formula, symmetry, functional, total EPC strength λ, electronic mean free path ℓ at 300 K [nm]
Ti4C3, Cmmm, DFT (PBEsol), 0.285, 8.741